Calculated properties

amorphous In-Ga-Zn oxide (In:Ga:Zn = 2:3:1), O atom (neighbours Ga at 1.81 Å (which has 4 O), Ga at 1.86 Å (4 O); 3.0 Å from the defect) at interstitial H (charge -1; as H on metal; nearest metals In at 1.8 Å, Zn at 1.9 Å, Ga at 2.3 Å, In at 2.6 Å and In at 3.5 Å) by r2SCAN meta-GGA (remark: not checked against measurements; a learned potential made the glass; usually not the lowest form at this charge; includes a lasting rearrangement of the glass; without the cell's charged background, about 0.2 eV higher per unit of positive charge; with the core hole its sign may differ) -> initial-state chemical shift of the O 1s binding energy from its mean in the defect-free film -0.34 eV, initial-state O 1s core-level shift (CLS) from the same atom's binding energy in the pristine structure -0.54 eV
amorphous Ga-Zn-O with Ga:Zn = 2:1, Ga atom (neighbours O at 1.87, 1.91, 1.98 and 2.00 Å; H at 1.68 Å; nearest metal Ga at 2.88 Å; 1.68 Å from the defect) at an O vacancy holding one H (charge +1; as H on metal; the missing O was bonded to 2 Ga and 1 Zn; nearest metals Ga at 1.7 Å, Zn at 1.8 Å, Ga at 3.0 Å, Zn at 3.3 Å and Ga at 3.5 Å) by r²SCAN ΔSCF (remark: not checked against measurements; a learned potential made the glass; without the cell's charged background, about 0.2 eV higher per unit of positive charge) -> Ga 2p binding energy relative to the average for gallium in the defect-free film 0.07 eV
S_O near the interface of monolayer MoS<sub>2</sub> capped with amorphous Al<sub>2</sub>O<sub>3</sub>, 6.6 Å from interface 1 in a-Al<sub>2</sub>O<sub>3</sub>, coordinated by 3 Al by HISS (remark: one site in one model; a metastable level in HSE06; the same calculation in HSE06 missed its lab check) -> (+1/0) charge transition level above the VBM of monolayer MoS<sub>2</sub> 0.00 eV
amorphous In-Zn oxide (In:Zn = 5:1), O atom (bonded to 3 In; to 4 In without the defect; 1.88 Å from the defect) at interstitial H (charge +1; as a hydroxyl; nearest metals In at 2.6 Å, In at 2.6 Å, In at 2.6 Å, In at 2.8 Å and In at 3.4 Å) by LAK on r²SCAN geometries (remark: such values missed their lab check; a learned potential made the glass) -> NQCC C_Q for ¹⁷O 3.10 MHz